Simulation summary

- monoclinic zirconium oxide (P2₁/c), defect pair of aluminum on the zirconium site and yttrium on the zirconium site, charge -1, spin 1/2, about C1 symmetry, nucleus: Zr with 7 O at 2.03 to 2.33 Å, 3.72 Å from the atom with the most spin: HSE (remark: this charge is never the stable one; the isotropic part is numerically unsure by about 3 MHz; the isotropic part lacks core polarization) ⁹¹Zr isotropic hyperfine coupling constant 1.34 MHz